Crystal  Symmetry  Method  Electronic density of states near the Fermi level (within about 0.4 eV) [states/eV per atom]
SnTa  Cmmm  HSE06  0.410